{"formula": "bare (10-10) surface of GaN", "case": "ordered monolayer of the phosphonic acid C10H6F17O3P (R-PO(OH)2 → RPO3H* + H*, R = 1H,1H,2H,2H-perfluorodecyl, H* on a surface anion), 1-molecule cell, 2.03 molecules/nm²", "xc": "rev-vdW-DF2", "remark": "this kind of calculation missed its lab check; protons moved, so the layer isn't quite the equation's product", "monolayer height, measured from the uncoated surface's highest atom to the molecules' highest atom with H omitted [Å]": 10.8}
{"formula": "bare rutile SnO2(110)", "case": "ordered monolayer of the carboxylic acid C12H24O3 (R-COOH → RCOO* + H*, R = 11-hydroxyundecyl, H* on a surface anion), 2.33 molecules per nm², 1 per cell", "xc": "rev-vdW-DF2", "remark": "this kind of calculation missed its lab check; sensitive to the slab's thickness", "monolayer height, measured from the uncoated surface's highest atom to the molecules' highest atom with H omitted [Å]": 7.9}
{"formula": "bare Co(0001) surface", "case": "ordered monolayer of the carboxylic acid C12H24O3 (R-COOH → RCOO* + ½ H2, R = 11-hydroxyundecyl), 1-molecule cell, 4.76 molecules/nm²", "xc": "rev-vdW-DF2", "remark": "this kind of calculation missed its lab check", "monolayer height, measured from the uncoated surface's highest atom to the molecules' highest atom with H omitted [Å]": 15.1}
{"formula": "bare Re(0001) surface", "case": "ordered monolayer of the thiol C8H18S (R-SH → RS* + ½ H2, R = octyl), 1-molecule cell, 3.81 molecules/nm²", "xc": "rev-vdW-DF2", "remark": "this kind of calculation missed its lab check", "monolayer height, measured from the uncoated surface's highest atom to the molecules' highest atom with H omitted [Å]": 8.9}
{"formula": "clean monoclinic HfO2(001)", "case": "ordered monolayer of the sulfonic acid C10H5F17O3S (R-SO3H → RSO3* + H*, R = 1H,1H,2H,2H-perfluorodecyl, H* on a surface anion), 1-molecule cell, 3.79 molecules/nm²", "xc": "rev-vdW-DF2", "remark": "this kind of calculation missed its lab check", "monolayer height, measured from the uncoated surface's highest atom to the molecules' highest atom with H omitted [Å]": 14.6}
{"formula": "bare (110) surface of RuAl", "case": "ordered monolayer of the phosphonic acid C18H39O3P (R-PO(OH)2 → RPO3H* + ½ H2, R = octadecyl), 2-molecule cell, 3.19 molecules/nm²", "xc": "rev-vdW-DF2", "remark": "this kind of calculation missed its lab check; r2SCAN+rVV10's magnetism here may be an artefact", "monolayer height, measured from the uncoated surface's highest atom to the molecules' highest atom with H omitted [Å]": 15.6}
{"formula": "bare (100) surface of TiN", "case": "ordered monolayer of the sulfonic acid C10H5F17O3S (R-SO3H → RSO3* + ½ H2, R = 1H,1H,2H,2H-perfluorodecyl), 1-molecule cell, 2.8 molecules/nm²", "xc": "rev-vdW-DF2", "remark": "this kind of calculation missed its lab check", "monolayer height, measured from the uncoated surface's highest atom to the molecules' highest atom with H omitted [Å]": 12.9}
{"formula": "bare (110) surface of NiAl", "case": "ordered monolayer of the amine C12H27N (R-NH2 → RNH2*, R = dodecyl), 1-molecule cell, 4.33 molecules/nm²", "xc": "rev-vdW-DF2", "remark": "this kind of calculation missed its lab check", "monolayer height, measured from the uncoated surface's highest atom to the molecules' highest atom with H omitted [Å]": 14.0}
{"formula": "bare Cu(110) surface", "case": "ordered monolayer of the thiol C10H5F17S (R-SH → RS* + ½ H2, R = 1H,1H,2H,2H-perfluorodecyl), 1-molecule cell, 2.79 molecules/nm²", "xc": "rev-vdW-DF2", "remark": "this kind of calculation missed its lab check; without the metal adatoms that real thiolates bind", "monolayer height, measured from the uncoated surface's highest atom to the molecules' highest atom with H omitted [Å]": 11.6}
{"formula": "bare wurtzite ZnO(10-10)", "case": "ordered monolayer of the carboxylic acid C7H5F9O2 (R-COOH → RCOO* + H*, R = 1H,1H,2H,2H-perfluorohexyl, H* on a surface anion), 1.99 molecules per nm², 1 per cell", "xc": "rev-vdW-DF2", "remark": "this kind of calculation missed its lab check", "monolayer height, measured from the uncoated surface's highest atom to the molecules' highest atom with H omitted [Å]": 5.4}
{"formula": "uncovered (110) surface of GeO2 with the rutile structure", "case": "ordered monolayer of the phosphonic acid C8H19O3P (R-PO(OH)2 → RPO3H* + H*, R = octyl, H* on a surface anion), 3-molecule cell, 4.2 molecules/nm²", "xc": "rev-vdW-DF2", "remark": "this kind of calculation missed its lab check; sensitive to the slab's thickness; not every molecule is bonded to the surface; a proton has passed between the heads, so the equation gives their average form", "monolayer height, measured from the uncoated surface's highest atom to the molecules' highest atom with H omitted [Å]": 10.2}
{"formula": "bare Ta(110) surface", "case": "ordered monolayer of the carboxylic acid C12H24O3 (R-COOH → RCOO* + ½ H2, R = 11-hydroxyundecyl), 1-molecule cell, 4.35 molecules/nm²", "xc": "rev-vdW-DF2", "remark": "this kind of calculation missed its lab check; a carboxylate has bent over, and binds through its carbon too", "monolayer height, measured from the uncoated surface's highest atom to the molecules' highest atom with H omitted [Å]": 13.7}
{"formula": "unpassivated tetragonal W2N(001) slab with the β-Mo2N structure", "case": "ordered monolayer of the amine C8H19N (R-NH2 → RNH2*, R = octyl), 2-molecule cell, 3.64 molecules/nm²", "xc": "rev-vdW-DF2", "remark": "this kind of calculation missed its lab check", "monolayer height, measured from the uncoated surface's highest atom to the molecules' highest atom with H omitted [Å]": 8.5}
{"formula": "bare (100) surface of ZrN", "case": "ordered monolayer of the phosphonic acid C12H27O3P (R-PO(OH)2 → RPO3H* + ½ H2, R = dodecyl), 2-molecule cell, 3.82 molecules/nm²", "xc": "rev-vdW-DF2", "remark": "this kind of calculation missed its lab check", "monolayer height, measured from the uncoated surface's highest atom to the molecules' highest atom with H omitted [Å]": 13.6}
{"formula": "bare (110) surface of RuO2", "case": "ordered monolayer of the thiol C8H18S (R-SH → RS* + H*, R = octyl, H* on a surface anion), 1-molecule cell, 2.55 molecules/nm²", "xc": "rev-vdW-DF2", "remark": "this kind of calculation missed its lab check; r2SCAN+rVV10's magnetism here may be an artefact; without spin, though the layer may be magnetic", "monolayer height, measured from the uncoated surface's highest atom to the molecules' highest atom with H omitted [Å]": 5.4}
{"formula": "clean (1-102) facet of α-phase Al2O3", "case": "ordered monolayer of the carboxylic acid C9H18O2 (R-COOH → RCOO* + H*, R = octyl, H* on a surface anion), 1-molecule cell, 4.11 molecules/nm²", "xc": "rev-vdW-DF2", "remark": "this kind of calculation missed its lab check", "monolayer height, measured from the uncoated surface's highest atom to the molecules' highest atom with H omitted [Å]": 9.2}
{"formula": "bare β-Mo2N(001)", "case": "ordered monolayer of the amine C8H19N (R-NH2 → RNH2*, R = octyl), 1-molecule cell, 5.54 molecules/nm²", "xc": "rev-vdW-DF2", "remark": "this kind of calculation missed its lab check; r2SCAN+rVV10's magnetism here may be an artefact", "monolayer height, measured from the uncoated surface's highest atom to the molecules' highest atom with H omitted [Å]": 11.4}
{"formula": "bare Ag(111)", "case": "ordered monolayer of the sulfonic acid C12H26O3S (R-SO3H → RSO3* + ½ H2, R = dodecyl), 3.47 molecules per nm², 1 per cell", "xc": "rev-vdW-DF2", "remark": "this kind of calculation missed its lab check", "monolayer height, measured from the uncoated surface's highest atom to the molecules' highest atom with H omitted [Å]": 12.7}
{"formula": "bare Au(111) surface", "case": "ordered monolayer of the amine C18H39N (R-NH2 → RNH2*, R = octadecyl), 2-molecule cell, 5.49 molecules/nm²", "xc": "rev-vdW-DF2", "remark": "this kind of calculation missed its lab check; without the herringbone reconstruction; not every molecule is bonded to the surface", "monolayer height, measured from the uncoated surface's highest atom to the molecules' highest atom with H omitted [Å]": 24.4}
{"formula": "bare Rh(111) surface", "case": "ordered monolayer of the thiol C11H24OS (R-SH → RS* + ½ H2, R = 11-hydroxyundecyl), 1-molecule cell, 5.36 molecules/nm²", "xc": "rev-vdW-DF2", "remark": "this kind of calculation missed its lab check", "monolayer height, measured from the uncoated surface's highest atom to the molecules' highest atom with H omitted [Å]": 17.1}
{"formula": "bare (100) surface of MgO", "case": "ordered monolayer of the sulfonic acid C18H38O3S (R-SO3H → RSO3* + H*, R = octadecyl, H* on a surface anion), 2-molecule cell, 4.55 molecules/nm²", "xc": "rev-vdW-DF2", "remark": "this kind of calculation missed its lab check", "monolayer height, measured from the uncoated surface's highest atom to the molecules' highest atom with H omitted [Å]": 21.0}